Computed values

According to HSE06-D3(BJ)//r²SCAN+rVV10, the reaction Zr* + 4 F* + 3 CH3COOH(g) → Zr vacancy + ZrF(CH3COO)3(g) + 3 HF(g) at a top Zr atom (originally bonded to 6 F) on (100) surface of β-ZrF4 (cell area 1.54 nm²) (remark: r2SCAN+rVV10 missed its lab check on which materials etch) has a net reaction energy per atom removed of 3.40 eV. According to r2SCAN, diffusion of interstitial Nb in ruthenium monosilicide (Pm-3m) (remark: not checked against measurements; a lower path may be missing) has a migration barrier within the (100) plane of 2.44 eV, a migration barrier in all three dimensions of 2.48 eV, a dissolution energy of Nb at the rate-limiting saddle point (reference: bulk niobium) of 9.52 eV and a diffusion barrier between interstitial sites, excluding paths that rest on a host atom's site of 1.45 eV.